Relaxed structures from a DFT study of an adatom of Al on free-standing monolayer SnO

They can include metastable forms and reference structures, such as a clean host or a free molecule. Learned potentials proposed many of the starting structures, and made any amorphous part.

A slab (AlO50Sn50, charge +2, net moment 1 μB), relaxed in HSE06:
101
Lattice="18.8887 0 0 0 18.8887 0 0 0 18" pbc="T T F"
Sn 16.998 1.842 7.091
Sn 5.763 13.046 7.108
Sn 9.345 13.045 7.107
Sn 5.569 9.313 7.189
Sn 9.54 9.315 7.188
Sn 1.948 13.245 7.16
Sn 13.162 13.244 7.158
Sn 17.002 13.258 7.151
Sn 2.152 16.991 7.224
Sn 12.96 16.988 7.224
Sn 5.763 17.083 7.23
Sn 9.349 17.081 7.23
Sn 1.951 1.847 7.282
Sn 13.16 1.847 7.282
Sn 5.723 2.043 7.34
Sn 9.392 2.043 7.34
Sn 1.735 5.629 7.299
Sn 13.376 5.632 7.299
Sn 5.546 5.715 7.313
Sn 9.567 5.717 7.312
Sn 16.999 5.673 7.345
Sn 1.677 9.512 7.297
Sn 13.435 9.515 7.294
Sn 17.002 9.451 7.387
Sn 17 16.603 7.469
O 16.999 18.597 8.067
O 7.555 9.221 8.184
O 3.891 13.076 8.204
O 11.219 13.074 8.199
O 5.756 15.032 8.189
O 9.353 15.029 8.188
O 16.998 3.671 8.318
O 7.557 5.799 8.323
O 1.693 7.581 8.349
O 13.419 7.586 8.348
O 17.003 11.485 8.326
O 2.166 15.062 8.327
O 12.947 15.058 8.329
O 0.232 16.867 8.274
O 14.88 16.864 8.274
O 5.763 0.112 8.421
O 9.352 0.11 8.42
O 15.222 1.678 8.361
O 18.774 1.678 8.36
O 3.536 9.515 8.385
O 11.575 9.517 8.381
O 5.69 11.131 8.354
O 9.418 11.132 8.354
O 7.553 13.043 8.41
O 15.347 13.662 8.424
O 18.657 13.664 8.422
O 3.816 1.921 8.454
O 11.297 1.92 8.458
O 1.757 3.631 8.459
O 13.354 3.633 8.456
O 3.547 5.655 8.489
O 11.565 5.658 8.49
O 5.462 7.562 8.526
O 9.649 7.564 8.525
O 1.686 11.576 8.464
O 13.426 11.577 8.463
O 3.949 17.041 8.508
O 7.556 17.017 8.476
O 11.162 17.036 8.507
O 13.179 18.871 8.548
O 7.558 2.092 8.588
O 5.609 3.936 8.567
O 9.506 3.937 8.566
O 15.174 5.596 8.597
O 18.825 5.593 8.596
O 17 7.557 8.552
O 1.932 18.875 8.55
O 18.802 9.55 8.665
O 15.201 9.552 8.661
Sn 15.135 18.732 9.311
Sn 18.864 18.734 9.312
Sn 7.554 11.128 9.504
Sn 3.779 11.333 9.518
Sn 11.331 11.333 9.516
Sn 4.009 14.999 9.479
Sn 7.555 15.009 9.477
Sn 11.102 14.997 9.478
Sn 15.193 3.657 9.61
Sn 18.804 3.655 9.61
Sn 3.574 7.597 9.602
Sn 7.556 7.573 9.557
Sn 11.538 7.6 9.601
Sn 15.199 11.52 9.643
Sn 18.804 11.518 9.645
Sn 3.915 0.046 9.657
Sn 11.197 0.043 9.657
Sn 7.557 0.077 9.654
Sn 3.687 3.808 9.664
Sn 11.426 3.81 9.664
Sn 7.557 3.977 9.682
Sn 15.14 7.558 9.719
Sn 18.86 7.555 9.72
Sn 0.378 15.189 9.694
Sn 14.734 15.187 9.694
O 17.001 16.061 9.65
Al 16.998 17.295 10.909

A slab (AlO50Sn50, charge +1), relaxed in HSE06:
101
Lattice="18.8887 0 0 0 18.8887 0 0 0 18" pbc="T T F"
Sn 1.759 16.991 6.956
Sn 13.135 16.971 7.294
Sn 16.826 17.4 7.256
Sn 17.004 12.858 7.402
Sn 13.164 13.265 7.364
Sn 5.668 1.828 7.469
Sn 1.749 2.248 7.457
Sn 5.912 5.473 7.538
Sn 9.34 9.542 7.534
Sn 1.792 12.946 7.537
Sn 5.508 13.31 7.499
Sn 5.428 17.085 7.513
Sn 9.619 1.517 7.635
Sn 13.413 1.717 7.608
Sn 16.854 2.356 7.605
Sn 9.546 5.5 7.55
Sn 1.99 5.747 7.621
Sn 13.016 5.728 7.592
Sn 2.055 9.196 7.639
Sn 5.863 9.389 7.554
Sn 17.025 9.366 7.57
Sn 12.965 9.576 7.556
Sn 9.316 13.587 7.629
O 2.183 15.037 7.609
Sn 16.8 5.885 7.667
Sn 9.346 16.974 7.761
O 18.734 16.808 7.958
O 13.872 15.232 8.181
O 15.072 12.812 8.282
O 17.084 0.261 8.378
O 1.567 0.359 8.451
O 3.662 2.018 8.484
O 9.413 7.516 8.472
O 0.06 9.092 8.509
O 5.771 11.429 8.534
O 3.346 17.218 8.474
O 13.994 18.443 8.514
O 7.623 1.605 8.591
O 13.117 3.717 8.604
O 4.035 5.554 8.646
O 18.833 5.838 8.634
O 6.021 7.355 8.614
O 14.93 9.543 8.614
O 9.319 11.745 8.647
O 5.436 0.021 8.721
O 9.687 3.353 8.68
O 12.899 7.746 8.707
O 17.27 11.218 8.73
O 3.649 13.081 8.66
O 7.328 13.607 8.683
O 11.408 13.594 8.679
O 17.118 14.427 8.729
O 11.535 16.911 8.726
O 7.337 17.021 8.698
O 11.671 1.38 8.797
O 18.667 2.314 8.805
O 5.836 3.57 8.753
O 7.826 5.359 8.806
O 14.761 5.852 8.808
O 4.188 9.278 8.833
O 10.996 9.632 8.849
O 12.957 11.394 8.772
O 5.222 15.325 8.803
O 15.138 2.013 8.933
O 1.865 3.977 8.868
O 16.779 4.147 8.94
O 11.237 5.596 8.927
O 16.788 7.624 8.947
O 7.65 9.533 8.886
O 2.142 7.446 8.966
O 2.031 10.807 8.966
O 9.49 18.66 9.119
O 9.357 15.299 9.153
O 0.704 13.073 9.349
Al 18.101 15.804 9.298
O 16.454 16.747 9.295
Sn 3.238 15.204 9.378
Sn 3.428 0.131 9.667
Sn 18.819 0.383 9.708
Sn 15.264 14.882 9.706
Sn 14.946 11.321 9.782
Sn 7.492 11.524 9.845
Sn 7.72 3.486 9.866
Sn 11.41 3.631 9.916
Sn 3.868 3.746 9.852
Sn 4.107 7.407 9.926
Sn 7.726 7.445 9.863
Sn 0.003 7.563 9.942
Sn 11.129 7.649 9.905
Sn 14.841 7.731 9.927
Sn 3.91 11.219 9.902
Sn 11.149 11.54 9.89
Sn 7.34 18.84 9.943
Sn 15.44 18.871 9.926
Sn 14.89 3.956 9.993
Sn 18.822 4.111 9.985
Sn 0.168 11.123 10.035
Sn 11.287 15.175 10.033
Sn 7.197 15.256 10
Sn 11.413 18.643 10.066
Sn 0.875 14.415 11.044

A slab (AlO50Sn50, charge +1), relaxed in HSE06:
101
Lattice="18.8887 0 0 0 18.8887 0 0 0 18" pbc="T T F"
Sn 5.72 12.994 6.796
Sn 9.39 12.994 6.796
Sn 5.549 9.347 6.91
Sn 9.562 9.347 6.91
Sn 1.881 13.295 6.903
Sn 13.231 13.294 6.902
Sn 17.001 13.397 6.93
Sn 5.748 17.033 6.864
Sn 9.365 17.032 6.864
Sn 17 1.656 7.024
Sn 1.978 1.832 7.046
Sn 13.134 1.833 7.045
Sn 5.729 2.074 6.999
Sn 9.384 2.074 6.999
Sn 17 5.52 7.019
Sn 1.749 5.59 6.996
Sn 13.363 5.591 6.996
Sn 5.563 5.799 7.002
Sn 9.549 5.799 7.002
Sn 1.635 9.504 6.981
Sn 13.477 9.504 6.98
Sn 17.001 9.46 7.021
Sn 2.079 17.036 7.054
Sn 13.033 17.035 7.054
Sn 17 16.772 7.556
O 5.765 14.959 7.833
O 9.347 14.958 7.833
O 7.555 9.288 7.875
O 3.846 13.065 7.901
O 11.266 13.064 7.899
O 5.79 0.086 7.99
O 9.324 0.086 7.99
O 7.556 5.898 8.033
O 1.644 7.556 8.031
O 13.468 7.557 8.031
O 17.001 11.531 7.969
O 7.555 12.974 8.041
O 17 3.546 8.126
O 17.001 7.497 8.1
O 3.476 9.51 8.077
O 11.636 9.511 8.076
O 5.633 11.125 8.113
O 9.478 11.125 8.114
O 1.635 11.563 8.137
O 13.478 11.563 8.137
O 2.153 15.066 8.118
O 12.959 15.064 8.118
O 7.557 16.959 8.097
O 0.035 1.689 8.15
O 15.076 1.689 8.15
O 3.913 1.967 8.204
O 11.199 1.968 8.205
O 1.844 3.668 8.202
O 13.268 3.669 8.201
O 5.656 4.005 8.204
O 9.457 4.006 8.204
O 3.587 5.712 8.159
O 11.525 5.713 8.158
O 15.327 13.685 8.208
O 18.675 13.685 8.208
O 4.003 16.987 8.194
O 11.109 16.986 8.195
O 2.089 0.001 8.297
O 13.023 0.001 8.296
O 7.557 2.102 8.255
O 15.193 5.522 8.261
O 18.808 5.521 8.261
O 5.463 7.635 8.256
O 9.649 7.636 8.256
O 15.25 9.536 8.33
O 18.751 9.536 8.331
O 0.275 16.942 8.295
O 14.837 16.942 8.295
O 17 18.713 8.335
Sn 7.556 14.967 9.106
Sn 7.557 0.047 9.249
Sn 7.555 11.139 9.209
Sn 3.712 11.334 9.218
Sn 11.4 11.334 9.217
Sn 4.041 14.987 9.175
Sn 11.071 14.986 9.175
Sn 4.009 0.038 9.338
Sn 11.104 0.038 9.338
Sn 7.556 4.01 9.341
Sn 15.199 7.509 9.348
Sn 18.802 7.508 9.349
Sn 3.542 7.614 9.291
Sn 7.556 7.64 9.272
Sn 11.57 7.615 9.29
Sn 15.238 11.51 9.324
Sn 18.764 11.51 9.325
Sn 15.147 3.618 9.35
Sn 18.853 3.618 9.351
Sn 3.753 3.85 9.358
Sn 11.359 3.852 9.358
Sn 0.141 18.842 9.413
Sn 14.97 18.842 9.413
Sn 0.436 15.167 9.543
Sn 14.676 15.167 9.543
O 17 15.959 9.563
Al 17 16.659 11.204

A slab (AlO50Sn50, net moment 1 μB), relaxed in HSE06:
101
Lattice="18.8887 0 0 0 18.8887 0 0 0 18" pbc="T T F"
Sn 16.843 17.125 7.146
Sn 13.214 17.023 7.34
Sn 9.366 17.247 7.349
Sn 1.705 1.899 7.408
Sn 17.048 1.926 7.449
Sn 5.765 13.179 7.43
Sn 9.447 13.197 7.373
Sn 5.47 1.888 7.505
Sn 13.41 1.895 7.466
Sn 9.471 1.994 7.467
Sn 17.009 5.838 7.506
Sn 1.846 5.871 7.486
Sn 9.404 9.221 7.542
Sn 5.767 9.324 7.543
Sn 5.632 17.176 7.463
Sn 5.525 5.54 7.56
Sn 9.453 5.491 7.563
Sn 13.325 5.709 7.552
Sn 13.146 9.412 7.642
Sn 13.101 13.17 7.575
Sn 1.961 9.575 7.659
Sn 16.926 9.728 7.705
Sn 1.667 16.725 7.695
Sn 1.953 13.145 7.827
Sn 17.063 13.381 8.206
O 18.418 16.296 8.239
O 1.768 3.836 8.353
O 5.813 15.16 8.447
O 9.403 15.279 8.352
O 11.264 17.225 8.428
O 17.05 18.816 8.429
O 7.467 2.023 8.453
O 9.408 11.228 8.472
O 12.962 15.205 8.457
O 15.207 16.77 8.5
O 11.529 1.899 8.557
O 13.419 3.787 8.629
O 17.069 3.858 8.583
O 7.443 5.399 8.623
O 5.858 11.281 8.581
O 7.66 13.244 8.6
O 7.534 17.208 8.621
O 13.403 18.824 8.595
O 5.582 0.164 8.738
O 9.421 0.219 8.659
O 3.348 1.691 8.696
O 15.265 1.872 8.718
O 18.875 1.879 8.675
O 11.436 5.573 8.663
O 0.001 5.839 8.68
O 15.213 5.756 8.744
O 5.679 7.392 8.703
O 16.985 7.744 8.673
O 3.959 9.423 8.732
O 18.864 9.626 8.747
O 3.989 13.182 8.748
O 11.171 13.238 8.715
O 3.894 17.016 8.701
O 5.337 3.642 8.772
O 3.61 5.71 8.754
O 9.38 7.269 8.758
O 13.249 7.548 8.82
O 1.877 7.745 8.794
O 7.601 9.261 8.807
O 11.19 9.256 8.772
O 15.029 9.562 8.831
O 12.989 11.255 8.781
O 9.526 3.694 8.851
O 14.756 13.257 8.949
O 2.074 11.279 9.009
O 2.097 15.038 9.013
O 1.518 18.332 9.03
O 16.901 11.469 9.173
O 0.192 13.116 9.201
Sn 11.169 15.269 9.645
Sn 11.389 0.055 9.72
Sn 0.001 3.836 9.746
Sn 7.638 15.209 9.655
Sn 15.225 18.765 9.732
Sn 7.506 0.157 9.786
Sn 3.483 3.711 9.807
Sn 7.478 3.659 9.844
Sn 11.501 3.709 9.833
Sn 15.238 3.799 9.834
Sn 7.647 11.312 9.777
Sn 11.133 11.29 9.846
O 16.778 14.736 9.816
Sn 7.518 7.344 9.89
Sn 11.306 7.405 9.915
Sn 3.799 7.563 9.911
Sn 15.146 7.621 9.93
Sn 18.851 7.677 9.881
Sn 4.042 11.31 9.942
Sn 4.125 15.146 9.852
Sn 3.574 18.787 9.898
Sn 14.711 15.173 10.007
Al 18.037 15.97 9.951
Sn 18.659 0.005 10.064
Sn 14.873 11.372 10.084
Sn 0.08 11.213 10.197
Sn 1.091 14.341 10.854

A slab (AlO50Sn50, net moment 1 μB), relaxed in HSE06:
101
Lattice="18.8887 0 0 0 18.8887 0 0 0 18" pbc="T T F"
Sn 5.702 13.017 6.634
Sn 9.413 13.016 6.635
Sn 5.76 17.045 6.654
Sn 9.354 17.046 6.655
Sn 5.689 2.059 6.806
Sn 9.421 2.061 6.807
Sn 5.545 9.35 6.782
Sn 9.565 9.347 6.782
Sn 1.83 13.298 6.788
Sn 13.281 13.296 6.789
Sn 16.998 13.559 6.843
Sn 16.999 16.89 6.84
Sn 1.986 17.003 6.806
Sn 13.125 17.005 6.806
Sn 17.001 1.695 6.87
Sn 1.903 1.801 6.87
Sn 13.21 1.804 6.87
Sn 1.741 5.625 6.863
Sn 13.372 5.625 6.863
Sn 17.002 5.564 6.903
Sn 5.537 5.77 6.867
Sn 9.571 5.77 6.867
Sn 1.644 9.54 6.879
Sn 13.468 9.536 6.879
Sn 17.001 9.557 6.924
O 5.762 14.985 7.643
O 9.353 14.986 7.642
O 5.793 0.105 7.797
O 9.319 0.108 7.797
O 7.555 9.285 7.764
O 3.833 13.084 7.758
O 11.279 13.082 7.762
O 7.553 5.832 7.885
O 1.668 7.585 7.93
O 13.445 7.582 7.931
O 9.467 11.15 7.945
O 5.646 11.153 7.945
O 17 11.558 7.931
O 7.558 13.002 7.851
O 2.162 15.124 7.864
O 12.947 15.125 7.861
O 4.001 17.025 7.908
O 7.557 16.981 7.917
O 11.112 17.028 7.911
O 0.017 1.704 8.03
O 15.096 1.706 8.029
O 3.835 1.911 7.997
O 11.276 1.915 7.996
O 7.555 2.121 8.006
O 17.002 3.594 8.018
O 1.826 3.675 8.002
O 13.286 3.677 8.004
O 3.579 5.709 8.033
O 11.531 5.708 8.03
O 17.002 7.523 7.979
O 3.521 9.513 7.953
O 11.59 9.508 7.952
O 1.665 11.544 8.04
O 13.445 11.538 8.039
O 0.076 16.872 7.99
O 15.033 16.873 7.991
O 5.604 3.956 8.051
O 9.504 3.958 8.052
O 15.181 5.555 8.126
O 18.823 5.556 8.127
O 5.477 7.607 8.105
O 9.631 7.605 8.106
O 15.273 13.633 8.14
O 18.721 13.637 8.141
O 17 18.731 8.107
O 1.994 18.801 8.078
O 13.117 18.806 8.078
O 15.238 9.55 8.211
O 18.763 9.553 8.211
Sn 7.557 14.99 8.914
Sn 7.556 0.062 9.043
Sn 7.556 11.175 9.042
Sn 3.993 15.049 8.958
Sn 11.12 15.05 8.959
Sn 7.554 7.607 9.119
Sn 3.72 11.364 9.08
Sn 11.391 11.36 9.08
Sn 3.943 18.874 9.104
Sn 11.169 18.878 9.104
Sn 15.142 3.63 9.205
Sn 18.861 3.629 9.205
Sn 3.707 3.802 9.179
Sn 11.404 3.804 9.179
Sn 7.554 3.959 9.155
Sn 15.203 7.545 9.221
Sn 18.8 7.547 9.221
Sn 3.554 7.616 9.16
Sn 11.556 7.613 9.16
Sn 15.236 11.554 9.231
Sn 18.763 11.557 9.232
Sn 0.029 18.75 9.194
Sn 15.082 18.752 9.194
Sn 0.273 15.249 9.415
Sn 14.837 15.249 9.414
O 16.998 15.685 9.863
Al 17.001 16.593 11.366

A slab (AlO50Sn50, net moment 1 μB), relaxed in HSE06:
101
Lattice="18.8887 0 0 0 18.8887 0 0 0 18" pbc="T T F"
Sn 1.748 16.961 7.103
Sn 13.286 16.968 7.147
Sn 1.78 2.16 7.197
Sn 13.318 13.216 7.194
Sn 5.688 1.814 7.252
Sn 16.852 2.304 7.316
Sn 5.905 5.534 7.324
Sn 9.483 5.532 7.334
Sn 12.954 5.734 7.291
Sn 2.016 5.773 7.341
Sn 16.855 5.849 7.339
Sn 12.978 9.497 7.258
Sn 9.329 9.576 7.3
Sn 9.341 13.52 7.289
Sn 5.42 17.062 7.325
Sn 16.818 17.319 7.266
Sn 9.594 1.579 7.382
Sn 13.35 1.793 7.359
Sn 16.992 9.368 7.369
Sn 5.813 9.479 7.4
Sn 5.424 13.323 7.391
Sn 9.343 16.995 7.395
Sn 2.079 9.312 7.484
Sn 17.234 12.927 7.489
Sn 1.832 13.039 7.501
O 2.041 15.085 8.005
O 16.975 0.319 8.223
O 1.622 0.295 8.265
O 3.689 1.994 8.262
O 13.04 3.77 8.316
O 18.876 5.82 8.331
O 9.371 7.553 8.265
O 14.891 9.425 8.344
O 11.447 13.51 8.315
O 13.674 15.241 8.287
O 11.492 16.955 8.27
O 18.711 17.064 8.256
O 7.639 1.654 8.376
O 18.728 2.272 8.442
O 4.031 5.602 8.42
O 14.794 5.815 8.399
O 5.988 7.433 8.41
O 0.056 9.188 8.372
O 13.022 11.359 8.378
O 9.377 11.695 8.38
O 15.138 12.923 8.387
O 7.394 13.513 8.385
O 16.957 14.811 8.361
O 7.38 17.023 8.449
O 3.47 17.255 8.361
O 5.516 0.048 8.535
O 9.633 3.422 8.456
O 5.817 3.598 8.496
O 1.905 3.965 8.53
O 12.887 7.667 8.452
O 11.056 9.602 8.548
O 5.707 11.444 8.496
O 5.349 15.243 8.531
O 13.813 18.495 8.492
O 11.616 1.485 8.564
O 15.074 2.108 8.604
O 16.831 4.123 8.636
O 7.769 5.416 8.607
O 16.827 7.574 8.641
O 4.105 9.303 8.648
O 11.179 5.627 8.672
O 2.109 7.469 8.715
O 7.644 9.588 8.668
O 17.027 11.055 8.73
O 3.625 13.115 8.741
O 9.421 15.26 8.699
O 2.017 10.93 8.839
O 9.51 18.681 8.758
O 0.152 12.915 8.897
O 16.309 16.942 9.348
Al 17.907 15.93 9.421
Sn 3.517 0.153 9.508
Sn 18.815 0.32 9.469
Sn 7.686 3.516 9.642
Sn 3.858 3.75 9.586
Sn 18.859 4.052 9.648
Sn 14.848 7.635 9.617
Sn 14.994 11.184 9.624
Sn 11.233 11.537 9.56
Sn 7.55 11.573 9.638
Sn 3.392 15.184 9.627
Sn 11.41 15.179 9.585
Sn 11.372 3.663 9.669
Sn 14.904 3.988 9.662
Sn 4.069 7.422 9.71
Sn 0.013 7.513 9.682
Sn 7.699 7.509 9.652
Sn 11.12 7.648 9.652
Sn 15.208 14.778 9.66
Sn 7.295 15.221 9.68
Sn 11.481 18.634 9.71
Sn 7.421 18.828 9.692
Sn 15.381 0.057 9.81
Sn 3.887 11.236 9.848
Sn 0.079 10.974 9.894
Sn 0.346 14.095 10.897

A slab (AlO50Sn50, charge -1), relaxed in HSE06:
101
Lattice="18.8887 0 0 0 18.8887 0 0 0 18" pbc="T T F"
Sn 1.759 17.035 6.984
Sn 1.808 2.021 7.148
Sn 5.674 17.095 7.144
Sn 5.769 1.769 7.227
Sn 16.806 2.214 7.318
Sn 5.886 5.506 7.346
Sn 2.056 5.676 7.334
Sn 16.925 5.806 7.319
Sn 12.992 5.855 7.303
Sn 13.055 9.491 7.316
Sn 13.369 13.175 7.316
Sn 13.234 16.893 7.261
Sn 9.714 1.657 7.379
Sn 13.316 1.938 7.366
Sn 9.463 5.597 7.362
Sn 17.101 9.358 7.385
Sn 9.265 9.63 7.377
Sn 9.266 13.388 7.353
Sn 9.457 16.973 7.434
Sn 16.699 17.23 7.391
Sn 2.142 9.298 7.508
Sn 5.683 9.542 7.509
Sn 5.304 13.422 7.518
Sn 17.256 12.964 7.56
Sn 1.836 13.247 7.583
O 3.677 17.548 7.669
O 1.953 15.312 8.148
O 1.57 0.127 8.183
O 3.715 1.859 8.222
O 16.84 0.288 8.307
O 7.765 1.713 8.308
O 18.731 2.168 8.344
O 13.051 3.902 8.281
O 0.03 5.714 8.326
O 9.286 7.606 8.333
O 15.025 9.393 8.35
O 5.638 15.355 8.343
O 18.577 17.115 8.335
O 4.033 5.499 8.447
O 14.872 5.852 8.372
O 5.927 7.415 8.423
O 0.156 9.153 8.416
O 7.346 13.346 8.421
O 11.519 13.393 8.437
O 16.941 14.848 8.447
O 13.721 15.18 8.352
O 11.465 16.823 8.431
O 5.73 0.033 8.523
O 5.826 3.523 8.499
O 9.697 3.515 8.473
O 1.932 3.832 8.479
O 11.07 9.577 8.522
O 13.114 11.269 8.501
O 9.381 11.633 8.537
O 15.197 12.885 8.502
O 14.998 2.129 8.621
O 16.842 4.053 8.597
O 7.736 5.413 8.623
O 11.187 5.75 8.647
O 16.944 7.533 8.612
O 12.969 7.711 8.564
O 7.648 17.087 8.565
O 13.688 18.413 8.643
O 11.717 1.628 8.691
O 2.124 7.359 8.702
O 7.524 9.637 8.72
O 2.045 11.037 8.72
O 5.501 11.471 8.671
O 9.404 15.094 8.686
O 9.693 18.785 8.67
O 4.015 9.243 8.784
O 17.126 11.035 8.754
O 0.147 12.973 8.926
O 3.516 13.319 8.987
Sn 3.649 18.816 9.315
Sn 18.803 0.209 9.441
Al 17.899 15.943 9.531
O 16.226 16.916 9.505
Sn 7.714 3.505 9.629
Sn 3.866 3.602 9.562
Sn 0.007 3.92 9.592
Sn 14.94 4.023 9.644
Sn 14.974 7.629 9.631
Sn 11.275 11.475 9.639
Sn 7.587 0 9.682
Sn 11.413 3.759 9.685
Sn 4.038 7.335 9.75
Sn 0.087 7.438 9.677
Sn 7.619 7.526 9.682
Sn 11.118 7.696 9.68
Sn 15.095 11.124 9.689
Sn 7.441 11.585 9.739
Sn 11.306 15.06 9.696
Sn 7.284 15.234 9.662
Sn 15.208 14.767 9.785
Sn 11.601 18.681 9.754
Sn 15.317 0.042 9.891
Sn 0.148 11.006 9.896
Sn 3.757 11.337 9.952
Sn 2.875 15.188 10.052
Sn 0.264 14.072 11.016

A slab (AlO50Sn50, charge -1), relaxed in HSE06:
101
Lattice="18.8887 0 0 0 18.8887 0 0 0 18" pbc="T T F"
Sn 1.928 2.039 7.144
Sn 16.889 17.213 7.232
Sn 5.607 1.93 7.429
Sn 17.017 1.903 7.375
Sn 1.942 5.907 7.444
Sn 9.484 13.18 7.426
Sn 13.217 17.04 7.399
Sn 9.329 17.151 7.373
Sn 13.332 1.846 7.496
Sn 9.529 2.047 7.452
Sn 13.328 5.735 7.537
Sn 17.012 5.718 7.466
Sn 5.708 13.156 7.527
Sn 5.615 17.176 7.549
Sn 5.578 5.633 7.59
Sn 9.487 5.569 7.594
Sn 9.446 9.288 7.582
Sn 5.775 9.375 7.599
Sn 13.189 13.212 7.645
Sn 13.244 9.423 7.658
Sn 1.902 9.547 7.706
Sn 16.98 9.715 7.711
Sn 1.576 16.793 7.821
Sn 1.965 13.148 7.857
O 0.105 2.152 8.123
O 2.101 3.887 8.159
Sn 17.098 13.475 8.25
O 18.411 16.286 8.312
O 7.561 2.18 8.368
O 9.417 15.173 8.424
O 17.1 0.033 8.508
O 9.373 0.206 8.549
O 13.007 15.258 8.526
O 15.238 16.857 8.538
O 11.188 17.172 8.456
O 5.822 0.203 8.572
O 16.982 3.744 8.63
O 13.346 3.795 8.558
O 0.039 5.68 8.567
O 17.03 7.623 8.568
O 9.481 11.27 8.568
O 7.643 13.196 8.605
O 5.765 15.1 8.567
O 3.339 1.606 8.661
O 15.118 1.829 8.714
O 11.492 1.878 8.66
O 5.382 3.66 8.719
O 7.478 5.473 8.68
O 11.467 5.668 8.683
O 15.196 5.706 8.711
O 3.9 9.403 8.707
O 5.823 11.262 8.71
O 11.28 13.23 8.747
O 7.567 17.096 8.714
O 13.305 18.758 8.71
O 3.714 5.83 8.75
O 9.413 7.345 8.786
O 5.76 7.498 8.764
O 13.316 7.582 8.84
O 1.826 7.71 8.842
O 7.665 9.344 8.848
O 11.263 9.292 8.762
O 13.106 11.236 8.806
O 3.941 13.131 8.848
O 9.595 3.778 8.852
O 15.15 9.528 8.856
O 18.803 9.577 8.862
O 3.963 17.111 8.873
O 2.009 11.241 9.041
O 2.13 15.059 8.983
O 16.914 11.531 9.149
O 14.751 13.309 9.083
O 0.195 13.138 9.184
O 1.437 18.203 9.357
Sn 0.059 3.673 9.585
Sn 11.316 0.009 9.749
Sn 7.557 0.15 9.745
Sn 3.537 3.669 9.734
Sn 7.629 15.138 9.723
Sn 11.194 15.255 9.693
Sn 7.518 3.699 9.829
Sn 15.173 3.744 9.817
Sn 11.521 3.76 9.847
Sn 7.667 11.33 9.842
Sn 15.205 18.799 9.785
Sn 7.572 7.423 9.937
Sn 11.368 7.465 9.928
Sn 18.819 7.541 9.857
Sn 3.809 7.598 9.936
Sn 15.224 7.566 9.9
Sn 11.238 11.298 9.878
O 16.795 14.777 9.898
Sn 4.088 15.175 9.944
Sn 3.963 11.292 10.014
Sn 3.37 18.835 10.004
Sn 14.958 11.377 10.116
Sn 14.754 15.237 10.092
Al 18.041 16.052 10.082
Sn 0.064 11.245 10.229
Sn 18.473 18.768 10.36
Sn 1.097 14.346 10.856

A slab (AlO50Sn50, charge -2, net moment 1 μB), relaxed in HSE06:
101
Lattice="18.8887 0 0 0 18.8887 0 0 0 18" pbc="T T F"
Sn 16.898 17.128 7.038
Sn 1.822 2.002 7.112
Sn 13.213 17.071 7.213
Sn 9.36 17.259 7.247
Sn 17.032 1.871 7.29
Sn 9.45 2.047 7.322
Sn 9.443 13.208 7.267
Sn 5.444 1.845 7.381
Sn 13.44 1.886 7.36
Sn 9.419 5.473 7.406
Sn 13.346 5.703 7.366
Sn 17.081 5.817 7.363
Sn 1.893 5.911 7.364
Sn 9.398 9.222 7.386
Sn 13.139 9.32 7.406
Sn 5.754 9.356 7.423
Sn 5.806 13.216 7.358
Sn 13.053 13.229 7.417
Sn 5.617 17.206 7.39
Sn 5.474 5.591 7.462
Sn 1.912 9.661 7.531
Sn 16.99 9.712 7.482
Sn 2.007 13.217 7.547
Sn 1.632 16.678 7.627
Sn 16.958 13.383 7.727
O 1.996 3.863 8.121
O 18.429 16.145 8.056
O 0.047 2.096 8.167
O 0.032 12.867 8.229
O 9.42 15.252 8.223
O 7.459 2.098 8.268
O 9.438 11.226 8.33
O 5.902 15.223 8.302
O 12.915 15.28 8.288
O 15.195 16.787 8.296
O 17.074 18.817 8.334
O 11.548 1.949 8.425
O 17.005 3.845 8.447
O 11.415 5.545 8.435
O 11.203 17.263 8.351
O 9.419 0.303 8.499
O 13.451 3.825 8.465
O 7.386 5.417 8.499
O 0.065 5.748 8.532
O 15.235 5.81 8.529
O 17.101 7.715 8.515
O 15.037 9.411 8.498
O 5.899 11.23 8.485
O 12.996 11.154 8.496
O 7.678 13.226 8.528
O 13.372 18.818 8.507
O 5.687 0.163 8.603
O 3.297 1.582 8.559
O 15.229 1.854 8.64
O 5.292 3.63 8.605
O 9.366 7.231 8.58
O 5.687 7.47 8.605
O 1.846 7.788 8.641
O 11.164 9.21 8.602
O 3.907 9.461 8.557
O 11.197 13.225 8.577
O 3.876 17.044 8.611
O 7.624 17.227 8.552
O 9.502 3.722 8.733
O 3.64 5.801 8.688
O 13.2 7.498 8.653
O 7.659 9.256 8.669
O 18.873 9.708 8.658
O 16.663 11.504 8.706
O 4.174 13.212 8.726
O 2.12 11.428 8.834
O 14.501 13.275 8.909
O 2.12 14.939 8.862
O 1.406 18.126 9.112
Sn 0.023 3.735 9.513
O 16.753 14.574 9.492
Sn 11.18 15.292 9.514
Sn 11.371 0.104 9.593
Sn 11.192 11.242 9.65
Sn 7.651 15.235 9.551
Sn 15.253 18.741 9.617
Sn 7.529 0.194 9.655
Sn 3.475 3.678 9.661
Sn 7.435 3.669 9.69
Sn 11.51 3.745 9.664
Sn 15.248 3.813 9.683
Sn 7.53 7.36 9.747
Sn 11.296 7.367 9.724
Sn 15.174 7.625 9.707
Sn 18.871 7.742 9.744
Sn 7.681 11.288 9.658
Sn 3.771 7.656 9.783
Sn 14.847 11.337 9.795
Sn 4.043 11.373 9.829
Sn 4.131 15.149 9.798
Sn 14.771 15.173 9.842
Al 18.068 15.747 9.792
Sn 3.339 18.731 9.837
Sn 0.098 11.581 9.874
Sn 18.465 18.489 10.224
Sn 1.281 14.469 10.962
